Mg5SSe4 (space group I4/mmm) | DFT (PBEsol) | formation energy: -1.30 eV/atom
ZnSrC2O6 (space group R-3) | mBEEF (remark: doubtful: it includes the strain energy of another functional's geometry) | formation energy: -2.07 eV/atom
AlYCO (space group P63mc) | DFT-LDA (remark: doubtful: it includes the strain energy of another functional's geometry) | formation energy: -1.83 eV/atom
Al2Ga3BN6 (space group P3m1) | r2SCAN meta-GGA | formation energy: -0.89 eV/atom
CuAgPS4 (space group I-4) | HSE06 hybrid DFT | formation energy: -0.21 eV/atom
In2ZnLaMg (space group I4mm) | AM05 | formation energy: -0.34 eV/atom
Bi2S2Se (space group R-3m) | rev-vdW-DF2 | formation energy: -0.43 eV/atom
ordered SbSe1.5S0.5 (space group Cm) | PET-MAD-S 1.6+D3(BJ) (machine-learned potential) | formation energy: -0.27 eV/atom
Ag2AuTi (space group I4/mmm) | HSE06 hybrid DFT (remark: doubtful: it relaxed to a cell whose proportions differ from the given one's by over 8%) | formation energy: -0.09 eV/atom
PtTiTe4 (space group P-3m1) | OFR2 (remark: doubtful: it includes the strain energy of another functional's geometry) | formation energy: -0.59 eV/atom
Y2AlGaW2O12 (space group P-3) | r²SCAN+D3(BJ)-ATM (remark: doubtful: it includes the strain energy of another functional's geometry) | formation energy: -2.82 eV/atom
Ti2CAs (space group P63/mmc) | DFT-LDA | formation energy: -1.01 eV/atom
VZrC (space group I-42d) | mBEEF (remark: doubtful: it includes the strain energy of another functional's geometry) | formation energy: -0.43 eV/atom
zirconium monosulfide (ZrS) (space group P4/nmm) | PET-MAD-S 1.6 (machine-learned potential) (remark: doubtful: it relaxed to a cell whose proportions differ from the given one's by over 8%) | formation energy: -1.71 eV/atom
Li2PtCa (space group P4/mmm) | optPBE-vdW | formation energy: -0.45 eV/atom
FeTi3 (space group Immm) | HSE06 hybrid DFT | formation energy: 0.06 eV/atom
K3H2F (space group Immm) | r2SCAN meta-GGA | formation energy: -1.16 eV/atom
IrHf2 (space group I4/mmm) | DFT (PBEsol) | formation energy: -0.64 eV/atom
InZnAgTe2Se (space group P1) | PET-OMAD-S (machine-learned potential) | formation energy: -0.32 eV/atom
Mo3NbCN3 (space group P3m1) | DFT (PBEsol) | formation energy: -0.68 eV/atom
CuNiGe4 (space group R-3m) | DFT-LDA | formation energy: 0.01 eV/atom
GaInLi2O4 (space group I-4) | r²SCAN+D3(BJ)-ATM | formation energy: -2.05 eV/atom
yttrium fluoroselenide (YSeF) (space group Pnma) | r2SCAN meta-GGA (remark: doubtful) | formation energy: -3.22 eV/atom
HgSr2Ge (space group Fm-3m) | DFT-LDA | formation energy: -0.65 eV/atom